First-principles data

Cu2Al2Se3S in No. 5, at 600 K; DFT (r2SCAN); phonon thermal conductivity in the a direction inside one 100 nm grain 1.6 W/(m·K); lattice thermal conductivity along the b axis within a single 100 nm grain 1.5 W/(m·K); grain-interior phonon thermal conductivity parallel to c at 100 nm grain size 1.4 W/(m·K)